Cs4Li3TaAs4 (I-42m) was studied in r2SCAN+rVV10, where its shear modulus G equals 15 GPa and its modulus of elasticity in tension equals 38 GPa.